Simulation summary

| formula | symmetry | method | result |
|---|---|---|---|
| CaMn2Cm2Ti2O12 | P1 | r²SCAN+U | enthalpy of formation -2.96 eV/atom |
| Ba3Ni2Al2 | Pbcm | DFT (r2SCAN) | dNN(Ni–Al) 2.51 Å; dNN(Ba–Ni) 2.91 Å; dNN(Ba–Al) 3.15 Å |